With hybrid DFT (HSE06), we obtain for the (110) surface of Pd8Au2Te (C2/m) (7.8 Å film) an electronic density of states near the Fermi level (within about 0.2 eV) of 0.396 states/eV per atom.